Computed values

[r²SCAN+rVV10] a-SiO₂–P₂O₅ (87 mol% SiO₂, 13 mol% P₂O₅) (remark: a learned potential made the glass; this method failed its lab check; its conductivities tend to be low): kAF (T = 100 K) = 0.436 W/(m·K), kAF (T = 150 K) = 0.604 W/(m·K), kAF (T = 200 K) = 0.722 W/(m·K), kAF (T = 250 K) = 0.808 W/(m·K), kAF (T = 400 K) = 0.964 W/(m·K), kAF (T = 500 K) = 1.02 W/(m·K)
[r²SCAN+rVV10] amorphous Al74Si18Ba8 oxynitride with 34% N (remark: a learned potential made the glass; this method failed its lab check; its conductivities tend to be low): kAF (T = 100 K) = 0.442 W/(m·K), kAF (T = 150 K) = 0.694 W/(m·K), kAF (T = 200 K) = 0.884 W/(m·K), kAF (T = 250 K) = 1.02 W/(m·K), kAF (T = 400 K) = 1.26 W/(m·K), kAF (T = 500 K) = 1.34 W/(m·K)